Computed values

DFT-r2SCAN run on SrCaPd2Ga4Si2 in #5 finished: formation energy = -0.6 eV/atom
DFT-PBEsol run on Ga7P2As3Sb2 in Cm, at 0.5 GPa finished: median energy of the optical transitions = 3.559 eV